DFT results

Calculations on RbCrTeS (Cm) with PET-OMat-S (machine-learned potential) yield a bulk modulus B of 39 GPa.

With HSE, we obtain for Zr$_{2}$MgIn (Pmmm) (on the lattice of Zr2ZnIn) a calculated bandgap of 0.00 eV.

Calculations on ordered SrAuAs$_{0.75}$P$_{0.25}$ (Imm2) (-1% biaxial strain in the (001) plane) with DFT-LDA (remark: doubtful: the gap is so narrow that the bands may be crossed or inverted) yield a calculated min. direct gap of 0.236 eV.

Calculations on ordered W$_{0.5}$Mo$_{0.5}$S$_{1.5}$Se$_{0.5}$ (P3m1) with r2SCAN+D3(BJ) yield a unit cell dimension a of 3.201 Å, a lattice parameter c of 12.52 Å, a volumetric mass density of 6.801 g cm⁻³, an avg. NN distance r$_{NN}$ of 2.425 Å, a minimum distance from Se to its nearest neighbors of 2.519 Å and a longest Se–neighbour distance in the first coordination sphere of 2.519 Å.